Computed values

We ran r2SCAN meta-GGA on TlGeClF6 in No. 1 and found that its electron mass (at 2° from a) is 0.31 m_e, its electron mass (at 3° from the normal to the ab plane) is 0.73 m_e and its electron mass (at 11° from the normal to the ac plane) is 0.97 m_e.
When C10H17BN4O5 in No. 4 is calculated with r²SCAN+rVV10, the energy above hull is 252 meV/atom, the cohesive energy is 4.61 eV/atom and the density is 1.49 g/cm³.
When TlFe2Se2 in No. 63 is calculated with r2SCAN meta-GGA, the bulk modulus is 43 GPa.
When Ce2PuO4Te in No. 123 is calculated with r²SCAN+U, the volume is 18.2 Å³/atom.
When Rb3Nb6SBr17 in No. 15 is calculated with r²SCAN+rVV10, the distance to the next valence band is 0.02 eV.
We ran r²SCAN+rVV10 on Cs2BeTe2 in No. 72 and found that its distance to the next valence band is 0.09 eV.
When ScZrAu2 in P4/mmm is calculated with r2SCAN meta-GGA, the absorption of a small sphere in water (400 to 700 nm) is 25 μm²/μm³ and the absorption of a small sphere in water (700 to 1350 nm) is 6.8 μm²/μm³.
When NaLiNi2F6 in No. 146 is calculated with r²SCAN+U, the field gradient Vzz (Na) is 1.07 ×10²¹ V/m², the field gradient's asymmetry (Na) is 0.00, the quadrupole coupling size (Na) is 2.70 MHz, the highest NQR line (Na) is 1.35 MHz, the field gradient Vzz (Li) is 0.059 ×10²¹ V/m² and the field gradient's asymmetry (Li) is 0.00.
We ran r2SCAN meta-GGA on Cu5Au2Si in No. 139 and found that its plasma frequency is 7.05 eV, its rms Fermi velocity is 9.53 ×10⁵ m/s, its resistivity times mean free path is 9.65 ×10⁻¹⁶ Ω m², its lowest plasma frequency is 6.81 eV, its highest plasma frequency is 7.17 eV and its resistivity times mean free path along best axis is 9.14 ×10⁻¹⁶ Ω m².
We ran r2SCAN meta-GGA on BaCuTiS3 in Cmcm and found that its gap slope with pressure is -3.2 meV/GPa, its calculated gap slope with log volume is 0.21 eV, its calculated least direct gap slope with log volume is 0.50 eV, its log moment slope with log volume is 0.40 and its hydrostatic bulk modulus is 67.9 GPa.
We ran r2SCAN meta-GGA on Ta6Ru5Pd in No. 71 and found that its nearest neighbours (Ta–Ru) is 2.70 Å and its nearest neighbours (Ta–Pd) is 2.79 Å.
When Sr2Au6InGa in No. 12 is calculated with r2SCAN meta-GGA, the mean Bader charge (Sr) is 1.50 e, the mean Bader charge (Au) is -0.67 e, the mean Bader charge (In) is 0.50 e and the mean Bader charge (Ga) is 0.54 e.
We ran r2SCAN meta-GGA on BaSrAuSi3 in No. 69 and found that its mean Bader charge (Ba) is 1.22 e, its mean Bader charge (Sr) is 1.43 e, its mean Bader charge (Au) is -1.26 e and its mean Bader charge (Si) is -0.46 e.
We ran HSE06 hybrid DFT on Nd3FeGaS7 in P63 (remark: 4f levels left out) and found that its calculated least direct gap is 2.84 eV.
We ran HSE06 hybrid DFT on Na2UBr6 in P-3m1 and found that its sizes of the largest moments within atomic spheres (U) is 1.93 μB.
When LaNi6Si4 in No. 187 is calculated with r2SCAN meta-GGA, the shear modulus is 74.9 GPa, the Young's modulus is 197 GPa, the Poisson ratio is 0.31, the density is 7.01 g/cm³, the hydrostatic bulk modulus is 175 GPa and the universal anisotropy index is 0.06.
When Y2Ru3IrGe4 in P-4m2 is calculated with r2SCAN meta-GGA, the formation energy is -0.76 eV/atom.
When bismuth orthoborate (BiBO3) in No. 160 is calculated with r2SCAN meta-GGA, the quadrupole coupling size (B) is 3.16 MHz, the highest NQR line (B) is 1.58 MHz, the field gradient Vzz (O) is 7.02 ×10²¹ V/m², the field gradient's asymmetry (O) is 0.90, the quadrupole coupling size (O) is 4.35 MHz and the highest NQR line (O) is 1.17 MHz.
We ran r2SCAN meta-GGA on Mg2Ni4Ga3 in No. 64 and found that its field gradient Vzz (Mg) is 0.82 ×10²¹ V/m², its field gradient's asymmetry (Mg) is 0.63, its quadrupole coupling size (Mg) is 3.96 MHz and its highest NQR line (Mg) is 1.11 MHz.
We ran r²SCAN+rVV10 on Na2U2SnSe6 in C2/m and found that its site moments (U) is 2.05 μB.
We ran r2SCAN meta-GGA on YNbPt2Sn2 in No. 31 and found that its volume is 22.0 Å³/atom.
When HfTi2Nb3 in No. 2 is calculated with r2SCAN meta-GGA, the volume is 18.4 Å³/atom.
We ran r²SCAN+rVV10 on Ba2GeBiAs in No. 11 and found that its wavelength (dip in reflectance) is 540 nm and its reflectance (dip in reflectance) is 33 %.
We ran r²SCAN shifted to the HSE06 gap on NaAl5Ti2O12 in No. 55 and found that its refractive index at 589 nm (along a) is 1.87, its refractive index at 589 nm (along b) is 1.87 and its refractive index at 589 nm (along c) is 1.95.